First-principles data

Al₃Co [P-3m1], neutral aluminum vacancy (12-fold site), supercell of 36 atoms | PBEsol (remark: doubtful) | net spin moment of the cell: 4.31 μB
HfNb2VO8 [Cmmm], Cl substituting for O (next to 1 Hf and 2 Nb), 1 in 16 | HSE06 | net spin moment of the cell: 5 μB | largest spin moment on one atom: 1.972 μB